Calculated properties

crystal & symmetry & theory & result \\
\hline
CrSrP$_{2}$O$_{7}$ & P2$_{1}$/c, monoclinic & r2SCAN+U & elastic constant (C11) 111 GPa; elastic constant (C12) 47.7 GPa; elastic constant (C13) 47.6 GPa; elastic constant (C22) 158 GPa; elastic constant (C23) 30.3 GPa; elastic constant (C33) 111 GPa \\
TlVO$_{5}$Te & Pna2$_{1}$, orthorhombic & r²SCAN & electrons per atom (filled shells, Tl 6s) 1.9; band centre from the valence band top (filled shells, Tl 6s) -2.35 eV; electrons per atom (filled shells, Tl 6p) 0.5; band centre from the valence band top (filled shells, Tl 6p) -2.73 eV; electrons per atom (filled shells, V 3d) 2.9; band centre from the valence band top (filled shells, V 3d) -3.41 eV \\
PdRu$_{5}$Y$_{6}$ & Immm, orthorhombic & r²SCAN & reflectance (450 nm) 38 %; reflectance (550 nm) 44 %; reflectance (633 nm) 51 %; reflectance (650 nm) 53 % \\
trigonal TlSnVI₆ & P312 & r2SCAN+U+rVV10 & formation energy -0.57 eV/atom \\
α-CrTl$_{4}$I$_{6}$ & - & r2SCAN+U+rVV10 shifted to the HSE06 gap & calculated onset above band gap 1.16 eV; onset of direct absorption at 10 per μm 3.91 eV; direct absorption at 589 nm 0.030 per μm; efficiency of an ideal solar cell 0.5 μm thick by direct absorption 5.8 % \\
TiNbGa6 & P4/mmm & r²SCAN & quadrupole coupling size (Nb) 40.7 MHz; highest NQR line (Nb) 6.79 MHz \\
TcBr$_{2}$ & C2/m, monoclinic & r2SCAN+rVV10 shifted to the HSE06 gap & calculated onset above band gap 0.61 eV; onset of direct absorption at 10 per μm 2.97 eV; direct absorption at 589 nm 0.020 per μm; efficiency of an ideal solar cell 0.5 μm thick by direct absorption 10.9 % \\
MnLi$_{2}$S$_{3}$ & C2/m, monoclinic & r2SCAN shifted to the HSE06 gap & calculated onset above band gap 0.40 eV; onset of direct absorption at 10 per μm 1.61 eV; direct absorption at 589 nm 35 per μm; efficiency of an ideal solar cell 0.5 μm thick by direct absorption 21.4 % \\
TaHfCAs & P6$_{3}$mc, hexagonal & r²SCAN & quadrupole coupling size (As) 17.1 MHz; highest NQR line (As) 8.54 MHz \\
Na2AgRhF8 & Cmmm & HSE06 & sizes of the largest moments within atomic spheres (Rh) 0.62 μB; sizes of the largest moments within atomic spheres (Ag) 0.57 μB; sizes of the largest moments within atomic spheres (F) 0.11 μB \\
Cu$_{4}$SrAs$_{2}$ & P4$_{2}$/mnm, tetragonal & r²SCAN & formation energy -0.38 eV/atom \\
CrFe$_{2}$O$_{4}$ & P4$_{1}$, tetragonal & r2SCAN+U & elastic constant (C11) 307 GPa; elastic constant (C12) 136 GPa; elastic constant (C13) 154 GPa; elastic constant (C33) 265 GPa; elastic constant (C44) 75.8 GPa; elastic constant (C66) 64.3 GPa \\
Ir$_{3}$LaB$_{2}$ & P6/mmm, hexagonal & r²SCAN & mean Bader charge (La) 1.56 e; mean Bader charge (Ir) -0.53 e; mean Bader charge (B) 0.01 e \\
Mg5HfIr6 & Cmmm & r²SCAN & plasma frequency 6.69 eV; rms Fermi velocity 8.48 ×10⁵ m/s; resistivity times mean free path 9.70 ×10⁻¹⁶ Ω m²; lowest plasma frequency 6.44 eV; highest plasma frequency 6.98 eV; resistivity times mean free path along best axis 9.00 ×10⁻¹⁶ Ω m² \\
NaRaPO4 & P3m1 & r²SCAN & electron mass (in the ab plane) 0.46 m_e; electron mass (along c) 0.44 m_e \\
FeCrV$_{2}$ & Fm$\bar{3}$m, cubic & r²SCAN & colour CIELAB (L*) 79; colour CIELAB (a*) -1; colour CIELAB (b*) 1; colour CIELAB (C*) 2 \\